Within mBEEF, CdPd (space group P4/mmm) (remark: doubtful: it includes the strain energy of another functional's geometry) is found to have a heat of formation of -0.42 eV per atom. Within PBEsol+DMFT, chlorine at the sulfur position (next to 1 Ag and 3 Ni) in AgNi6S8 (space group R-3) (on 1 of 16 sublattice sites) is found to have a largest screened d-shell local moment in the paramagnetic phase of 0.238 Bohr magnetons and an instantaneous d-shell moment (maximum over sites) of 1.092 Bohr magnetons. Within PBEsol, neutral antisite copper on the silver sublattice in Ag2CuSe4Sn (space group I-42m) (relative to the pure elements, supercell of 32 atoms) is found to have a defect formation energy of -0.23 eV. A (001)-oriented film of MgPdY (with a thickness of about 13 Å, orientation given in the ordered crystal's own axes) was studied in r2SCAN, where its density of states N(E) averaged over approximately EF ± 0.2 eV equals 0.734 states/eV per atom. Scandium at the titanium position in Pd2TiV5 (space group P-4m2) (on 1 of 4 sublattice sites) was studied in HSE06, where its substitution energy equals 0.83 eV. AgBiSn (space group R-3m) was studied in PBEsol, where its volume per atom equals 28.0 Å3/atom. Within HSE06, Rb2ZrCl4Br2 (space group I4/m) is found to have an a of 7.437 Å, a lattice constant c of 10.88 Å, a ρ of 3.112 g/cm^3, an average nearest-neighbor distance ⟨dNN⟩ of 2.726 Å and a mean Rb–neighbor distance (12 nearest neighbors) of 3.776 Å. Within HSE06, Be6Mn8O24SSeSi6 (space group P23) (remark: not the ground state) is found to have a ρ of 3.336 g/cm^3, an average nearest-neighbor distance ⟨dNN⟩ of 1.744 Å, an a of 8.320 Å, a mean S–neighbor distance (4 nearest neighbors) of 2.485 Å and a mean Se–neighbor distance (4 nearest neighbors) of 2.548 Å.